CsCu2Br3 (space group Cmcm)
functional: GGA-PBE
remark: without LO-TO splitting
top zone-centre optical mode: 200 cm^-1

CaCo2O4 (space group Pmmn)
functional: DFT-LDA
remark: doubtful
electron effective mass m*: 1.05 m₀

SnGeO2 (space group P4/nmm), +0.8% biaxial strain in the (001) plane
functional: DFT-LDA
hole effective mass (harmonic mean over directions): 0.644 m₀
strain energy Es: 1.255 meV atom⁻¹
average in-plane stress (tensile positive): 1.832 GPa

AlNbO4 (space group I41/a)
functional: GGA-PBE
remark: doubtful
electron effective mass m*: 1.82 m₀

MoVSSe3 (space group P3m1), +1% biaxial strain in the (0001) plane
functional: PBE+D3(BJ)
unit-cell parameter a: 3.281 Å
cell parameter along the c axis: 12.26 Å
density ρ: 6.042 g/cm³
average nearest-neighbor distance: 2.465 Å
minimum first-shell coordination distance d_min of V: 2.352 Å
longest V–X distance (X = first-shell neighbor): 2.503 Å

Co8Si3Ge (space group Pm), -3% uniaxial strain along [010]
functional: GGA-PBEsol
remark: doubtful: the average over energy may be far from the value at the Fermi level itself, and can even change the other way
DOS near EF (about ±0.4 eV): 0.999 states/eV per atom

ScBi2AlO6 (space group R3), +3% biaxial strain in the (0001) plane, other dimensions held
functional: GGA-PBEsol
remark: doubtful
hole effective mass (harmonic mean over directions): 3.391 m₀

ZrWSi2 (space group Pmmm), at 3 GPa
functional: GGA-PBEsol
DOS near EF (about ±0.2 eV): 0.551 states/eV per atom
⟨vF⟩: 5.455 10⁵ m/s

3R-WS2 (space group R3m), +1% uniaxial strain along [0001]
functional: PBE+D3(BJ)
average transverse strain: -0.045 %

In4GaAlN6 (space group P3m1), +2% uniaxial strain along [11-20]
functional: PET-OMat-S (machine-learned potential)
volume: 15 A^3/atom

Ga3AlO6 (space group Cm), +3% uniaxial strain along [001]
functional: GGA-PBEsol
remark: doubtful
hole effective mass (harmonic mean over directions): 3.640 m₀

WMoO6 (space group P4mm), +2% biaxial strain in the (001) plane, other dimensions held
functional: GGA-PBEsol
remark: doubtful
minimum first-shell coordination distance d_min of Mo: 1.703 Å